## adsorbate-free Mo(110), C atom (in C6H6N; bonded to N and 2 C, and to Mo of the surface) of the adsorbed product of the step aniline → NHPh* + H* (aniline dissociates at a bond to H), surface coverage 0.89 nm⁻²
RPBE ΔSCF on r²SCAN+rVV10 geometries results
remark: not checked against measurements; the product may have lower forms
core-level C 1s binding-energy shift (relative to C bonded to N and 2 C in gaseous aniline, after adding the adsorbate-free surface's work function): -1.56 eV

## hydroxylated α-cristobalite SiO2(101) (single silanols, 4.9 OH/nm²), C atom (in a molecule with no bond to the surface; bonded to 4 C; one of 2 alike) of intact adsorbed 2,2,6,6-tetramethyl-3,5-heptanedione (enol), surface coverage 0.61 nm⁻²
HSE06 ΔSCF on r²SCAN+rVV10 geometries results
remark: not checked against measurements
core-level C 1s binding-energy shift (relative to C bonded to 4 C in gaseous Hthd, 1.53, 1.53, 1.54 and 1.54 Å from its heavy neighbours): 0.32 eV

## hydroxylated α-Al2O3 (0001) facet with bridge-bonded OH at a surface concentration of 15.3/nm², C atom (in C6H17HfN2O; bonded to 2 H, N and C; one of 2 alike) of the adsorbed product of the step O-Hf(NEtMe)3* + H2O → O-Hf(NEtMe)2(OH)* + HNEtMe (earlier: Hf(NEtMe)4 binds at O-H and loses NEtMe as HNEtMe), surface coverage 0.73 nm⁻²
r²SCAN ΔSCF on r²SCAN+rVV10 geometries results
remark: not checked against measurements; the product may have lower forms
XPS chemical shift of C 1s vs. C bonded to 2 H, N and C in Hf(NEtMe)4(g): -1.33 eV
initial-state part of the C 1s shift (relative to C bonded to 2 H, N and C in gaseous Hf(NEtMe)4): -0.66 eV
final-state (screening) part of the C 1s shift (relative to C bonded to 2 H, N and C in gaseous Hf(NEtMe)4): -0.67 eV

## Ir(111), with a quarter layer of O in fcc hollows (2×2), C atom (bonded to H and 2 C; one of 3 alike) of intact adsorbed pyridine, coverage 0.98 per nm²
PBEsol ΔSCF on r²SCAN+rVV10 geometries results
remark: not checked against measurements; at best metastable, as a reacted form is lower
core-level C 1s binding-energy shift (relative to C bonded to H and 2 C in gaseous pyridine, 1.39 and 1.39 Å from its heavy neighbours, after adding the adsorbate-free surface's work function): -0.39 eV